{"formula": "SnZr", "sg": "Cmcm", "xc": "PBEsol", "density of states within about 0.2 eV of the Fermi energy [states/eV per atom]": 0.444, "average electron speed at the Fermi level [10⁵ m/s]": 3.409}
{"formula": "Zr8V", "sg": "I4/mmm", "case": "-3% biaxial strain in the (001) plane", "xc": "PET-OMat-S (machine-learned potential)", "V/N [Å^3/atom]": 21.9}
{"formula": "BiSeO", "sg": "I4/mmm", "xc": "PBEsol", "remark": "doubtful: the gap is so narrow that the bands may be inverted", "average electron effective mass [mₑ]": 0.25}
{"formula": "CdOZr3", "sg": "Cmcm", "xc": "r2SCAN+rVV10", "density of states within about 0.2 eV of the Fermi energy [states/eV per atom]": 0.560}
{"formula": "Co2Hf2Zn", "sg": "Immm", "xc": "vdW-DF-cx", "V/N [Å^3/atom]": 15.0}
{"formula": "Ge2LaPt", "sg": "Cmcm", "case": "+3.6% axial strain in the [010] direction", "xc": "r2SCAN", "V/N [Å^3/atom]": 21.4}
{"formula": "Ga3Al3N4As2", "sg": "P3m1", "xc": "SCAN", "density of states within about 0.4 eV of the Fermi energy [states/eV per atom]": 0.111}
{"formula": "Ag7Zr6F31", "sg": "R-3", "case": "-0.5% uniaxial strain along [11-20]", "xc": "r2SCAN+rVV10+SOC", "average electron effective mass [mₑ]": 0.72}
{"formula": "YbHOSe", "sg": "P21/m", "xc": "PBEsol", "static k value": 14.0}
{"formula": "NiRu9", "sg": "P-6m2", "xc": "HSE06", "calculated energy band gap [eV]": 0.00}
{"formula": "ordered Hg0.75Zn0.25Se", "sg": "Amm2", "xc": "LDA", "V/N [Å^3/atom]": 26.5}
{"formula": "AsIn6N5", "sg": "P31m", "case": "-0.8% axial strain in the [11-20] direction", "xc": "PBEsol", "ΔE vs. the undeformed cell [meV per atom]": 0.433, "stress along the uniaxial loading direction (positive for tension) [GPa]": -0.968}
{"formula": "HfP2Sc", "sg": "R-3m", "xc": "LDA", "calculated energy band gap [eV]": 0.00}
{"formula": "BaPt4Sm", "sg": "F-43m", "xc": "PBEsol+SOC", "magnetic moment [μB per atom]": 0.95}
{"formula": "ClFRb", "sg": "I4/mmm", "xc": "TPSS", "average electron effective mass [mₑ]": 1.75}
{"formula": "Co4InSc5", "sg": "P4/mmm", "xc": "PBEsol", "remark": "without LO-TO splitting", "top zone-centre optical mode [1/cm]": 309}